When LaY in P63/mmc is calculated with PBEsol, the mean density of states in a window of roughly ±0.2 eV centred on E_F is 1.398 states/eV per atom and the average Fermi velocity is 2.840 10⁵ m/s.
We ran PBE on the (001) surface plane of TiN (14.7 Å film) and found that its mean density of states in a window of roughly ±0.2 eV centred on E_F is 0.448 states/eV per atom.
When the (11-20) surface plane of TiHfSbP in P6_3mc, no. 186 (7.5 Å film) is calculated with PBE, the mean density of states in a window of roughly ±0.2 eV centred on E_F is 0.645 states/eV per atom.
We ran PBE on the (001) surface plane of Nb3CN2 in Immm, no. 71 (9.5 Å film) and found that its mean density of states in a window of roughly ±0.2 eV centred on E_F is 0.479 states/eV per atom.